Simulation summary

According to r²SCAN, the (010) face of brookite TiO$_2$ (4.6 Å film) has an E$_{surf}$ of 0.94 J/m². In the lab, TiO2 (brookite, Pbca) shows a mean surface energy of 1 J/m² (calorimetry).
At the optB88-vdW level, neutral O in an interstitial position in triclinic RhBi$_2$ (24-atom cell, Bi-rich) (remark: doubtful: it includes the strain energy of another functional's geometry) shows a formation enthalpy of -0.90 eV.
According to r2SCAN+rVV10, a neutral missing Ba atom (9-fold site) in Ba3 O9 Ti4 (#166) (32-atom cell) has a density of states N(E) averaged over approximately E$_F$ ± 0.4 eV of 0.277 states/eV per atom, a spin polarisation in the vicinity of the Fermi level of 73.89 %, a total magnetization of the cell of 5.966 μ_B and a largest atomic spin magnetic moment of 0.674 μ_B.
According to HSE, Cu2 Ir1 Ni1 Ru2 (#12) has a density of states N(E) averaged over approximately E$_F$ ± 0.4 eV of 0.717 states/eV per atom and a formation energy referenced to the P$\bar{3}$m1 phases of IrNi$_3$Cu$_2$ and IrRu$_3$Cu$_2$ of 115.9 meV/atom.
At the r2SCAN+SOC level, neutral antisite Ta on the W sublattice in Mo1 Si8 Ta1 W2 (#12) (36-atom cell) shows a density of states N(E) averaged over approximately E$_F$ ± 0.4 eV of 0.208 states/eV per atom.
At the r2SCAN+D3(BJ) level, 1T-VSe$_2$ (#164) shows a density of states N(E) averaged over approximately E$_F$ ± 0.4 eV of 0.589 states/eV per atom, a spin polarisation in the vicinity of the Fermi level of 79.30 % and a largest atomic spin magnetic moment of 1.371 μ_B.
At the GGA-PBEsol level, As1 Cd1 P1 Si1 (#9) shows a theoretical VBM–CBM gap of 1.09 eV.
According to r²SCAN, the (010) face of In1 Sr3 Zn1 (#63) (10.8 Å film) has a density of states N(E) averaged over approximately E$_F$ ± 0.2 eV of 0.699 states/eV per atom.
At the r2SCAN+SOC level, the (10$\bar{1}$0) face of N2 Sc1 Y1 (#166) (5.7 Å film) shows an E$_{vac}$ − E$_F$ of 3.38 eV.
According to r²SCAN, neutral C in an interstitial position in Cu2 Ni1 Sr1 (#160) (32-atom cell) has a density of states N(E) averaged over approximately E$_F$ ± 0.4 eV of 0.500 states/eV per atom.
According to GGA-PBEsol, the (010) face of Mo1 Ta6 W5 (#71) (6.8 Å film) has a density of states N(E) averaged over approximately E$_F$ ± 0.2 eV of 0.904 states/eV per atom.
According to rVV10, neutral antisite S on the Sn sublattice in Pt2 S1 Se7 Sn2 (#1) (36-atom cell) has a theoretical gap between the highest occupied and lowest unoccupied levels of 0.149 eV.